Calculations on the (0001) surface of LiCr(CO3)2 [R-3] with r²SCAN+U yield a surface energy of 0.41 J/m2.
With DFT (r2SCAN), we obtain for a HfTaNi(101) slab [P4/mbm, no. 127] (spin-paired calculation) a surface energy of 2.41 J/m2.
Calculations on a TcOs2Al3Ge2(110) slab [P4/mmm, no. 123] with DFT (r2SCAN) yield a surface energy of 1.92 J/m2.
With r²SCAN+rVV10, we obtain for an ordered HgSe0.75S0.25(110) slab [Pmn2_1, no. 31] a surface energy of 0.25 J/m2.